{"formula": "baddeleyite-type HfO2", "case": "silicon–tungsten complex (SiHf–WHf), spin state with total moment 1 μB for defect charge +3 and 0 μB for defect charge +2", "xc": "r2SCAN", "remark": "the same atoms are lower as another defect; one charge would lose its carrier to a band; from an extrapolated curve; such values missed their lab check", "reorganisation energy λ for q = +3, starting at the q = +2 equilibrium geometry [eV]": 1.01, "Huang–Rhys factor in charge state +3, starting from the geometry of charge state +2": 34}
{"formula": "zincite (ZnO)", "case": "iron substituting for zinc (FeZn), spin state with total moment 5 μB for defect charge +1 and 4 μB for defect charge 0", "xc": "HISS", "remark": "such values missed their lab check", "reorganisation energy λ for q = +1, starting at the q = 0 equilibrium geometry [eV]": 1.06, "Huang–Rhys factor in charge state +1, starting from the geometry of charge state 0": 16, "effective phonon energy ħΩ in charge state +1, along the +1/0 configuration coordinate [meV]": 64, "reorganisation energy λ for q = 0, starting at the q = +1 equilibrium geometry [eV]": 1.05, "Huang–Rhys factor in charge state 0, starting from the geometry of charge state +1": 18, "effective phonon energy ħΩ in charge state 0, along the +1/0 configuration coordinate [meV]": 57}
{"formula": "wurtzite BeO", "case": "hydrogen interstitial (H_i), total magnetic moment 0 μB for q = +1 and 1 μB for q = 0, metastable configuration at q = +1", "xc": "r2SCAN", "remark": "one charge is never the lowest (negative U); such values missed their lab check", "reorganisation energy λ for q = +1, starting at the q = 0 equilibrium geometry [eV]": 3.70}
{"formula": "antiferrodistortive SrTiO3", "case": "molybdenum substituting for titanium (MoTi), spin state with total moment 2 μB for defect charge 0 and 3 μB for defect charge -1", "xc": "DD-r2SCAN", "remark": "depends on the cell's size; may include a distortion of the host itself; such values missed their lab check", "reorganisation energy λ for q = 0, starting at the q = -1 equilibrium geometry [eV]": 0.81, "Huang–Rhys factor in charge state 0, starting from the geometry of charge state -1": 16, "effective phonon energy ħΩ in charge state 0, along the 0/-1 configuration coordinate [meV]": 39, "reorganisation energy λ for q = -1, starting at the q = 0 equilibrium geometry [eV]": 0.74, "Huang–Rhys factor in charge state -1, starting from the geometry of charge state 0": 15, "effective phonon energy ħΩ in charge state -1, along the 0/-1 configuration coordinate [meV]": 38}
{"formula": "corundum (Al2O3)", "case": "magnesium substituting for aluminum (MgAl), spin state with total moment 1 μB for defect charge 0 and 0 μB for defect charge -1", "xc": "HISS", "remark": "from an extrapolated curve; such values missed their lab check", "reorganisation energy λ for q = 0, starting at the q = -1 equilibrium geometry [eV]": 1.53, "Huang–Rhys factor in charge state 0, starting from the geometry of charge state -1": 23}
{"formula": "zinc-blende ZnTe", "case": "antimony substituting for zinc (SbZn), spin state with total moment 1 μB for defect charge 0 and 0 μB for defect charge -1", "xc": "HISS", "remark": "such values missed their lab check", "reorganisation energy λ for q = 0, starting at the q = -1 equilibrium geometry [eV]": 0.82, "reorganisation energy λ for q = -1, starting at the q = 0 equilibrium geometry [eV]": 0.46}
{"formula": "C", "sg": "Fd-3m", "case": "substitutional zinc impurity (ZnC), spin state with total moment 2 μB for defect charge 0 and 1 μB for defect charge -1", "xc": "r2SCAN", "remark": "the spin is unsure; such values missed their lab check", "reorganisation energy λ for q = 0, starting at the q = -1 equilibrium geometry [eV]": 0.12, "Huang–Rhys factor in charge state 0, starting from the geometry of charge state -1": 1.9, "effective phonon energy ħΩ in charge state 0, along the 0/-1 configuration coordinate [meV]": 63, "reorganisation energy λ for q = -1, starting at the q = 0 equilibrium geometry [eV]": 0.12, "Huang–Rhys factor in charge state -1, starting from the geometry of charge state 0": 1.8, "effective phonon energy ħΩ in charge state -1, along the 0/-1 configuration coordinate [meV]": 65}
{"formula": "anatase (TiO2)", "case": "nickel substituting for titanium (NiTi), spin state with total moment 1 μB for defect charge -1 and 2 μB for defect charge -2", "xc": "HSE06", "remark": "a lower electronic state was found; such values missed their lab check", "reorganisation energy λ for q = -1, starting at the q = -2 equilibrium geometry [eV]": 1.24, "Huang–Rhys factor in charge state -1, starting from the geometry of charge state -2": 21, "effective phonon energy ħΩ in charge state -1, along the -1/-2 configuration coordinate [meV]": 55, "reorganisation energy λ for q = -2, starting at the q = -1 equilibrium geometry [eV]": 1.23, "Huang–Rhys factor in charge state -2, starting from the geometry of charge state -1": 26, "effective phonon energy ħΩ in charge state -2, along the -1/-2 configuration coordinate [meV]": 43}
{"formula": "ordered Hf0.5Zr0.5O2", "sg": "Pc", "case": "nitrogen substituting for oxygen (NO), 2Hf+2Zr-coordinated O site (mean 2.19 Å), net spin polarization 1 μB in the 0 charge state and 0 μB in the -1 charge state, 0 state taken in its metastable configuration", "xc": "HSE06", "remark": "one charge is never the lowest (negative U); such values missed their lab check", "reorganisation energy λ for q = 0, starting at the q = -1 equilibrium geometry [eV]": 1.13, "Huang–Rhys factor in charge state 0, starting from the geometry of charge state -1": 33, "effective phonon energy ħΩ in charge state 0, along the 0/-1 configuration coordinate [meV]": 28, "reorganisation energy λ for q = -1, starting at the q = 0 equilibrium geometry [eV]": 1.27, "Huang–Rhys factor in charge state -1, starting from the geometry of charge state 0": 35, "effective phonon energy ħΩ in charge state -1, along the 0/-1 configuration coordinate [meV]": 31}
{"formula": "diamond cubic Si", "sg": "Fd-3m", "case": "substitutional cadmium impurity (CdSi), spin state with total moment 2 μB for defect charge 0 and 1 μB for defect charge -1", "xc": "r2SCAN", "remark": "the spin is unsure; such values missed their lab check", "reorganisation energy λ for q = 0, starting at the q = -1 equilibrium geometry [eV]": 0.07, "Huang–Rhys factor in charge state 0, starting from the geometry of charge state -1": 3.9, "effective phonon energy ħΩ in charge state 0, along the 0/-1 configuration coordinate [meV]": 17, "reorganisation energy λ for q = -1, starting at the q = 0 equilibrium geometry [eV]": 0.06, "Huang–Rhys factor in charge state -1, starting from the geometry of charge state 0": 2.7, "effective phonon energy ħΩ in charge state -1, along the 0/-1 configuration coordinate [meV]": 21}
{"formula": "alpha-quartz GeO2", "case": "oxygen vacancy (VO), total magnetic moment 1 μB for q = +1 and 0 μB for q = 0, metastable configuration at q = 0", "xc": "HISS", "remark": "one charge is never the lowest (negative U); such values missed their lab check", "reorganisation energy λ for q = +1, starting at the q = 0 equilibrium geometry [eV]": 1.46, "Huang–Rhys factor in charge state +1, starting from the geometry of charge state 0": 54, "effective phonon energy ħΩ in charge state +1, along the +1/0 configuration coordinate [meV]": 23, "reorganisation energy λ for q = 0, starting at the q = +1 equilibrium geometry [eV]": 1.49, "Huang–Rhys factor in charge state 0, starting from the geometry of charge state +1": 52, "effective phonon energy ħΩ in charge state 0, along the +1/0 configuration coordinate [meV]": 25}
{"formula": "wurtzite GaN", "sg": "P63mc", "case": "In on Ga's site next to interstitial H, net spin 1 μB at charge 0 and 0 μB at charge -1, in a metastable form at charge 0", "xc": "r2SCAN", "remark": "one charge is never the lowest (negative U); the pair isn't bound at some charges; such values missed their lab check", "reorganisation energy λ for q = 0, starting at the q = -1 equilibrium geometry [eV]": 0.65, "Huang–Rhys factor in charge state 0, starting from the geometry of charge state -1": 17, "effective phonon energy ħΩ in charge state 0, along the 0/-1 configuration coordinate [meV]": 33, "reorganisation energy λ for q = -1, starting at the q = 0 equilibrium geometry [eV]": 0.83, "Huang–Rhys factor in charge state -1, starting from the geometry of charge state 0": 19, "effective phonon energy ħΩ in charge state -1, along the 0/-1 configuration coordinate [meV]": 40}
{"formula": "4H-SiC", "case": "sulfur–vacancy complex (SC–VC), first defect on the hexagonal (h) and second on the cubic (k) C site, net magnetic moment 1 μB when the charge is +3 and 0 μB when it is +2", "xc": "HSE06", "remark": "the pair isn't bound at some charges; such values missed their lab check", "reorganisation energy λ for q = +3, starting at the q = +2 equilibrium geometry [eV]": 0.57, "Huang–Rhys factor in charge state +3, starting from the geometry of charge state +2": 12, "effective phonon energy ħΩ in charge state +3, along the +3/+2 configuration coordinate [meV]": 42, "reorganisation energy λ for q = +2, starting at the q = +3 equilibrium geometry [eV]": 0.58, "Huang–Rhys factor in charge state +2, starting from the geometry of charge state +3": 12, "effective phonon energy ħΩ in charge state +2, along the +3/+2 configuration coordinate [meV]": 44}
{"formula": "zinc-blende Si0.5Ge0.5", "case": "phosphorus–vacancy complex (PSi–VGe), ordered compound, not a random alloy, M_tot(q = 0) = 1 μB, M_tot(q = -1) = 0 μB", "xc": "r2SCAN", "remark": "the same atoms are lower as another defect; from an extrapolated curve; such values missed their lab check", "reorganisation energy λ for q = 0, starting at the q = -1 equilibrium geometry [eV]": 0.25, "Huang–Rhys factor in charge state 0, starting from the geometry of charge state -1": 21}
{"formula": "β-Si3N4", "sg": "P63/m", "case": "C on Si's site next to a vacancy of N, on the N site with 3 Si neighbours at a mean 1.74 Å, net spin 1 μB at charge -2 and 0 μB at charge -3, in a metastable form at charge -3", "xc": "HISS", "remark": "the same atoms are lower as another defect; such values missed their lab check", "reorganisation energy λ for q = -2, starting at the q = -3 equilibrium geometry [eV]": 0.79, "Huang–Rhys factor in charge state -2, starting from the geometry of charge state -3": 12, "effective phonon energy ħΩ in charge state -2, along the -2/-3 configuration coordinate [meV]": 56, "reorganisation energy λ for q = -3, starting at the q = -2 equilibrium geometry [eV]": 0.71, "Huang–Rhys factor in charge state -3, starting from the geometry of charge state -2": 11, "effective phonon energy ħΩ in charge state -3, along the -2/-3 configuration coordinate [meV]": 55}
{"formula": "ordered AlSb0.125As0.875", "sg": "F-43m", "case": "chlorine substituting for antimony (ClSb), ordered phase of the alloy", "xc": "r2SCAN with HSE06 band edges", "remark": "a charge may not be stable; unreliable, as a larger cell changes the relaxation energy greatly", "reorganisation energy λ for hole capture by a centre of charge +1 [eV]": 0.34, "average phonon energy for hole capture in charge state +1 [meV]": 28}
{"formula": "2H-MoS2", "sg": "P63/mmc", "case": "C on S's site, net spin 0 μB at charge 0 and 1 μB at charge -1", "xc": "HSE06", "remark": "such values missed their lab check", "reorganisation energy λ for q = 0, starting at the q = -1 equilibrium geometry [eV]": 0.13, "Huang–Rhys factor in charge state 0, starting from the geometry of charge state -1": 5.2, "effective phonon energy ħΩ in charge state 0, along the 0/-1 configuration coordinate [meV]": 24, "reorganisation energy λ for q = -1, starting at the q = 0 equilibrium geometry [eV]": 0.21, "Huang–Rhys factor in charge state -1, starting from the geometry of charge state 0": 5.8, "effective phonon energy ħΩ in charge state -1, along the 0/-1 configuration coordinate [meV]": 36}
{"formula": "alpha-quartz SiO2", "case": "vacancy–hydrogen complex (V_O–H_i), spin state with total moment 0 μB for defect charge +1 and 1 μB for defect charge 0", "xc": "r2SCAN", "remark": "one charge is never the lowest (negative U); from an extrapolated curve; such values missed their lab check", "reorganisation energy λ for q = 0, starting at the q = +1 equilibrium geometry [eV]": 3.25}
{"formula": "monoclinic ZrO2", "case": "zirconium self-interstitial (Zr_i), total magnetic moment 0 μB for q = 0 and 1 μB for q = -1, metastable configuration at q = 0", "xc": "DD-r2SCAN", "remark": "a lower electronic state was found; from an extrapolated curve; such values missed their lab check", "reorganisation energy λ for q = -1, starting at the q = 0 equilibrium geometry [eV]": 1.24}
{"formula": "zinc-blende AlAs", "case": "arsenic vacancy (VAs), spin state with total moment 0 μB for defect charge +1 and 1 μB for defect charge 0", "xc": "DD-r2SCAN", "remark": "one charge is never the lowest (negative U); such values missed their lab check", "reorganisation energy λ for q = +1, starting at the q = 0 equilibrium geometry [eV]": 0.60, "Huang–Rhys factor in charge state +1, starting from the geometry of charge state 0": 39, "effective phonon energy ħΩ in charge state +1, along the +1/0 configuration coordinate [meV]": 15, "reorganisation energy λ for q = 0, starting at the q = +1 equilibrium geometry [eV]": 0.48, "Huang–Rhys factor in charge state 0, starting from the geometry of charge state +1": 31, "effective phonon energy ħΩ in charge state 0, along the +1/0 configuration coordinate [meV]": 15}
{"formula": "cubic Y2O3", "case": "germanium substituting for yttrium (GeY), yttrium site having 6 oxygen neighbours, mean distance 2.28 Å, excess of spin-up over spin-down worth 0 μB at charge +1 and 1 μB at charge 0", "xc": "HSE06", "remark": "one charge is never the lowest (negative U); such values missed their lab check", "reorganisation energy λ for q = +1, starting at the q = 0 equilibrium geometry [eV]": 2.48}
{"formula": "zinc-blende GaAs", "sg": "F-43m", "case": "S on As's site next to a vacancy of Ga, net spin 1 μB at charge -1 and 0 μB at charge -2", "xc": "DD-r2SCAN", "remark": "such values missed their lab check", "reorganisation energy λ for q = -1, starting at the q = -2 equilibrium geometry [eV]": 0.12, "Huang–Rhys factor in charge state -1, starting from the geometry of charge state -2": 8.9, "effective phonon energy ħΩ in charge state -1, along the -1/-2 configuration coordinate [meV]": 13, "reorganisation energy λ for q = -2, starting at the q = -1 equilibrium geometry [eV]": 0.15, "Huang–Rhys factor in charge state -2, starting from the geometry of charge state -1": 11, "effective phonon energy ħΩ in charge state -2, along the -1/-2 configuration coordinate [meV]": 14}
{"formula": "zinc-blende ZnSe", "case": "selenium-on-zinc antisite (SeZn), spin state with total moment 1 μB for defect charge +1 and 0 μB for defect charge 0", "xc": "HSE06", "remark": "such values missed their lab check", "reorganisation energy λ for q = +1, starting at the q = 0 equilibrium geometry [eV]": 0.37, "Huang–Rhys factor in charge state +1, starting from the geometry of charge state 0": 24, "effective phonon energy ħΩ in charge state +1, along the +1/0 configuration coordinate [meV]": 14, "reorganisation energy λ for q = 0, starting at the q = +1 equilibrium geometry [eV]": 0.56, "Huang–Rhys factor in charge state 0, starting from the geometry of charge state +1": 35, "effective phonon energy ħΩ in charge state 0, along the +1/0 configuration coordinate [meV]": 15}
{"formula": "ordered In0.125Al0.875N", "sg": "Cm", "case": "oxygen interstitial (O_i), ordered phase of the alloy", "xc": "HSE06", "remark": "a lower state may be missing; this method missed its lab check on levels", "relaxation energy for electron capture in charge state +1 [eV]": 1.20, "average phonon energy ⟨ħω⟩ for electron trapping at a defect of charge +1 [meV]": 80, "lower bound on the electron–phonon coupling strength (Huang–Rhys S) for electron capture at defect charge +1": 15.0, "classical electron capture barrier ΔEb (initial charge +1) [eV]": 1.12}